Simulation summary

At the LAK on r2SCAN geometries level, ZnO (P63mc) with Br on 1.39% of the O sites (5.9×10²⁰ cm⁻³) (periodic array of neutral dopants, at the undoped r2SCAN lattice, no spin-orbit coupling) (remark: the same calculation in HSE06 missed its lab check) shows a computed change in the gap between the host-like VBM and CBM on doping of 0.019 eV.